SiH3SiHSiH3 adsorbed on (112)-oriented, Si-terminated tetragonal WSi2 after predeposition of 9.6 Si atoms per nm² (periodic surface cell of 1.24 square nanometres) was studied in rev-vdW-DF2 (remark: the surface itself rearranges), where its shortest Si_ads–Si_surf distance equals 2.34 Å, its longest Si-H bond length in the adsorbate equals 1.51 Å and its longest Si–Si bond in the adsorbed species equals 2.36 Å.
Within HSE06 on r2SCAN geometries, a Ga atom (bonded to 5 O; 3.06 Å from the defect) at an O vacancy holding one H (charge -1; as H on metal; the missing O was bonded to 3 Ga; nearest metals Ga at 1.7 Å, Ga at 1.7 Å, Ga at 2.0 Å, Ga at 3.3 Å and Ga at 3.3 Å) in Ga2O3 in the amorphous phase (remark: such values missed their lab check; a learned potential made the glass; metals trap two of the electrons) is found to have a C_Q (e²qQ/h) of ⁷¹Ga of -15.5 MHz.
Within RPBE//rev-vdW-DF2, CH2CH_ads → CH2C_ads + H_ads on aluminum-terminated NiAl(100) is found to have an intrinsic activation energy of the surface step, from the adsorbed reactant of 1.52 eV.
cobalt substituted for titanium at the (113) twin boundary in C54-structured TiSi2 (on the Ti site 0.5 Å from the boundary plane, 1 solute atom per 0.72 nm², a < b < c setting) was studied in r2SCAN (remark: not checked against measurements), where its segregation energy relative to a substitutional site in bulk TiSi2 (negative = favorable segregation) equals -0.18 eV.
dissociation of adsorbed Ir(cyclo[CH2CHCHCHCHCH]) into Ir* and cyclo[CH2CHCHCHCHCH]* on Ir(100) was studied in optB88-vdW//rev-vdW-DF2 (remark: the same calculation in rev-vdW-DF2 missed its lab check; an earlier saddle may be higher), where its intrinsic activation energy of the surface step, from the adsorbed reactant equals 0.75 eV.
Within PBEsol on rescaled r2SCAN geometries, (100) cleavage through a layer of substitutional Re on Mo sites in Mo in Im-3m (2.52 Re atoms/nm² (1 per 4 primitive surface cells), charge-neutral supercell, cleaved between atomic layers 1.58 Å apart) (remark: the same calculation in r2SCAN missed its lab check; may be of another magnetic state) is found to have an E_seg per Re atom (bulk → relaxed cleavage surface, negative values weaken cohesion) of 0.08 eV and a relative change in relaxed work of separation with respect to the pure crystal of 0.4 %.
SiHBr* on Si-terminated HfSi(210) (cell axes b < c < a) was studied in rev-vdW-DF2, where its shortest Si_ads–Si_surf distance equals 2.67 Å, its shortest adsorbate-to-substrate Si–Hf bond distance equals 2.69 Å, its shortest adsorbate-to-substrate H–Hf bond distance equals 2.09 Å, its shortest adsorbate-to-substrate Br–Hf bond distance equals 2.74 Å, its Si–H bond length in the adsorbate equals 1.58 Å and its Si–Br bond length in the adsorbate equals 2.57 Å.
Rhenium replacing gallium (ReGa) in α-GaN (charge +2, spin 1, about C3v symmetry, nucleus: Ga with 4 N at 1.92 to 2.04 Å, 3.21 Å from the atom with the most spin, mean of 3 alike) was studied in DD-PBE0 on HSE06 geometries (remark: the isotropic part lacks core polarization), where its isotropic hyperfine parameter a(⁶⁹Ga) equals 46.0 MHz and its ⁶⁹Ga anisotropic hyperfine parameter b (A∥ = a + 2b) equals 3.69 MHz.